Simulation summary

r2SCAN+rVV10 predicts that Ca2AuP (R-3m) has an E(VB) − E(VB−1) of 0.00 eV.